DFT results

amorphous InGaZnO4 of low density (5.53 g/cm³), O atom (neighbours Ga at 1.80 Å (which has 4 O), Zn at 1.95 Å (4 O), In at 2.08 Å (3 O); 1.72 Å from the defect) at an O vacancy (charge 0; the missing O was bonded to 3 In and 1 Ga; nearest metals In at 2.2 Å, Ga at 2.2 Å, In at 2.4 Å, In at 2.8 Å and In at 3.0 Å)
functional: HSE06 on r2SCAN geometries
remark: such values missed their lab check; a learned potential made the glass
¹⁷O C_Q: 4.30 MHz
ηQ: 0.57